Computed values

ZrTe2 (space group C2/m), (010) surface, 3.9 Å film
functional: DFT (r2SCAN)
mean distance to the nearest neighbour: 2.773 Å
distance between the film's outermost nuclei: 3.912 Å
shortest distance between two atoms: 2.751 Å

Mg4TiIn (space group Amm2)
functional: DFT (r2SCAN)
volume: 21.6 Å³ per atom

BaHfS3 (space group Cmcm), neutral vacancy on the Ba sublattice (VBa), 30-atom cell
functional: hybrid DFT (HSE06)
computed widest gap near the Fermi level: 1.584 eV
computed gap between filled and empty levels: 0.000 eV

Ti5In (space group Cmmm), (010) surface, 12.5 Å film
functional: hybrid DFT (HSE06)
work function: 3.91 eV